Calculated properties

Crystal	Space group	Method	Result
La4FeZn3	P4/mmm	r2SCAN	average net Bader charge per La atom 1.09 e; average net Bader charge per Fe atom -1.11 e; average net Bader charge per Zn atom -1.08 e
Mg2Pd2Si	C2/c	r2SCAN	average net Bader charge per Mg atom 1.59 e; average net Bader charge per Pd atom -1.53 e; average net Bader charge per Si atom -0.12 e
F6FeRa	C2/m	r²SCAN+U	average net Bader charge per Ra atom 1.82 e; average net Bader charge per Fe atom 2.24 e; average net Bader charge per F atom -0.68 e
Ca3PSb	R3c	r²SCAN+rVV10	average net Bader charge per Ca atom 1.42 e; average net Bader charge per Sb atom -2.10 e; average net Bader charge per P atom -2.16 e
Ag2Au6Sn	C2/m	r2SCAN	average net Bader charge per Ag atom 0.23 e; average net Bader charge per Au atom -0.20 e; average net Bader charge per Sn atom 0.74 e
Ga3Ni2	P-3m1	r2SCAN	average net Bader charge per Ni atom -0.47 e; average net Bader charge per Ga atom 0.31 e
Ni5Pt2Zn2	P-1	r2SCAN	average net Bader charge per Ni atom 0.11 e; average net Bader charge per Pt atom -0.72 e; average net Bader charge per Zn atom 0.43 e
Co2CuLa5	I4/mcm	r2SCAN	average net Bader charge per La atom 0.86 e; average net Bader charge per Co atom -1.43 e; average net Bader charge per Cu atom -1.43 e
BaIn2Si2	Cmcm	r2SCAN	average net Bader charge per Ba atom 1.31 e; average net Bader charge per In atom 0.03 e; average net Bader charge per Si atom -0.69 e
VRh6Ir2	C2/m	r2SCAN	average net Bader charge per V atom 1.27 e; average net Bader charge per Rh atom -0.08 e; average net Bader charge per Ir atom -0.38 e
Ba3ScBi3	P21/c	r²SCAN+rVV10	average net Bader charge per Ba atom 1.30 e; average net Bader charge per Sc atom 1.47 e; average net Bader charge per Bi atom -1.78 e
Hf6IrTe2	P-62m	r2SCAN	average net Bader charge per Hf atom 1.03 e; average net Bader charge per Ir atom -2.72 e; average net Bader charge per Te atom -1.73 e
PbS3U	Pnma	r²SCAN+rVV10	average net Bader charge per Pb atom 1.07 e; average net Bader charge per U atom 2.10 e; average net Bader charge per S atom -1.06 e
Au3La2Zn2	Cmcm	r2SCAN	average net Bader charge per La atom 1.60 e; average net Bader charge per Au atom -1.16 e; average net Bader charge per Zn atom 0.14 e
GeO8Y4	Pnma	r2SCAN	average net Bader charge per Y atom 2.23 e; average net Bader charge per Ge atom 2.39 e; average net Bader charge per O atom -1.42 e
CFe6Ge2	P4/mmm	r2SCAN	average net Bader charge per Fe atom 0.36 e; average net Bader charge per Ge atom -0.39 e; average net Bader charge per C atom -1.41 e
AgBiPt4	F-43m	r2SCAN	average net Bader charge per Pt atom -0.35 e; average net Bader charge per Ag atom 0.31 e; average net Bader charge per Bi atom 1.07 e
Ac2CeK3O6	C2/m	r²SCAN+U	average net Bader charge per K atom 0.81 e; average net Bader charge per Ce atom 2.03 e; average net Bader charge per Ac atom 2.16 e; average net Bader charge per O atom -1.46 e
half-Heusler GePtTi	-	r2SCAN	average net Bader charge per Ti atom 1.58 e; average net Bader charge per Pt atom -1.64 e; average net Bader charge per Ge atom 0.06 e
AuCsTe3U	Cmcm	r²SCAN+rVV10	average net Bader charge per Cs atom 0.77 e; average net Bader charge per Au atom -0.40 e; average net Bader charge per U atom 1.78 e; average net Bader charge per Te atom -0.72 e
Nb2Ni2Pd	P4/mbm	r2SCAN	average net Bader charge per Nb atom 1.30 e; average net Bader charge per Ni atom -0.89 e; average net Bader charge per Pd atom -0.82 e
C12H11BrN2O	P-1	r²SCAN+rVV10	average net Bader charge per C atom 0.26 e; average net Bader charge per H atom 0.07 e; average net Bader charge per O atom -1.26 e; average net Bader charge per N atom -1.28 e; average net Bader charge per Br atom -0.10 e
Sb2Si2Zr5	Cmce	r2SCAN	average net Bader charge per Zr atom 1.30 e; average net Bader charge per Si atom -1.71 e; average net Bader charge per Sb atom -1.54 e
Ag6AlBa12	Im-3	r2SCAN	average net Bader charge per Ba atom 0.88 e; average net Bader charge per Ag atom -1.24 e; average net Bader charge per Al atom -2.24 e
C16H12Cl2OS	P2_1	r²SCAN+rVV10	average net Bader charge per C atom 0.04 e; average net Bader charge per H atom 0.08 e; average net Bader charge per O atom -1.19 e; average net Bader charge per S atom 0.14 e; average net Bader charge per Cl atom -0.24 e
Mo10O30Tl3	C2/m	r²SCAN+U	average net Bader charge per Tl atom 0.90 e; average net Bader charge per Mo atom 2.78 e; average net Bader charge per O atom -1.02 e
C3H5N3O2	Pna2_1	r²SCAN+rVV10	average net Bader charge per C atom 1.44 e; average net Bader charge per H atom 0.28 e; average net Bader charge per O atom -1.27 e; average net Bader charge per N atom -1.05 e
Cu2NiPS4	I-4	r2SCAN	average net Bader charge per Cu atom 0.56 e; average net Bader charge per Ni atom 0.57 e; average net Bader charge per P atom 1.11 e; average net Bader charge per S atom -0.70 e
Mo3W	Immm	r2SCAN	average net Bader charge per W atom -0.15 e; average net Bader charge per Mo atom 0.05 e
InNa5Se4	P2_1/m	r²SCAN+rVV10	average net Bader charge per Na atom 0.84 e; average net Bader charge per In atom 1.09 e; average net Bader charge per Se atom -1.32 e
CaCuSrZn	R3m	r²SCAN+rVV10	average net Bader charge per Sr atom 1.08 e; average net Bader charge per Ca atom 0.89 e; average net Bader charge per Cu atom -1.09 e; average net Bader charge per Zn atom -0.88 e
Cs2Cu2O6Pu	C2/m	r²SCAN+U	average net Bader charge per Cs atom 0.86 e; average net Bader charge per Cu atom 0.95 e; average net Bader charge per Pu atom 2.71 e; average net Bader charge per O atom -1.05 e